Computed values

Task: estimate the HISS+SOC result for a (11-20)-oriented surface of RaCd₂Sb₂ (space group P-3m1) (12.0 Å thin film).
Answer: ionization potential (IP) 3.96 eV

Q: What does HSE give for Sb substituting for Te in Ra2TeF2 (space group I4/mmm) (1 in 5)?
A: The total magnetic moment per cell is 1 μB and the highest spin moment of any atom is 0.610 μB.

Task: estimate the HSEsol result for a (100)-oriented surface of AuSn₅P₄ (space group I4/mmm) (3.9 Å thin film) (remark: doubtful: it includes the strain energy of another functional's geometry).
Answer: specific surface energy 0.50 J/m^2

Task: estimate the GGA-PBEsol result for Sc2CrC2 (space group C2/m).
Answer: formation energy per atom -0.41 eV/atom

Task: estimate the PET-OMat-S (machine-learned potential) result for a neutral phosphorus vacancy (site 4 of 5) in a sheet of AsP₅ (supercell size: 30 atoms, chemical potential limit: As-rich).
Answer: formation enthalpy 1.74 eV

Task: estimate the r²SCAN result for Mg₂Zn₈Se₈TeS (space group C2).
Answer: formation energy per atom -0.94 eV/atom

Task: estimate the r²SCAN result for a neutral As vacancy (next to 1 B) in Al2BAs3 (space group Imm2) (30-atom cell).
Answer: computed largest energy gap near the Fermi level 0.861 eV and computed electronic gap between occupied and empty levels 0.000 eV

Q: What does PET-MAD-S 1.6 (machine-learned potential) give for Cu substituting for Au in B11 TiAu (space group P4/nmm) (1 in 16)?
A: The substitution energy is 0.72 eV.

Q: What does HSE give for the (11-20) surface of Cs5AuAs2 (space group R-3m) (9.2 Å film)?
A: The computed lowest direct bandgap is 0.459 eV.

Q: What does r²SCAN give for a (11-20) film of Rh2CoAl (about 8 Å thick, with Ni for the outermost Al) (remark: doubtful)?
A: The workfunction is 4.55 eV.

Task: estimate the r2SCAN+SOC result for a neutral bismuth vacancy in BaMg₂Bi₂ (space group I4/mmm) (pure-element reservoirs, 45-atom supercell).
Answer: formation enthalpy 2.58 eV

Q: What does r²SCAN give for NaLi2Ca6N3Te3 (space group C2/m)?
A: The V/N is 20.9 A^3/atom.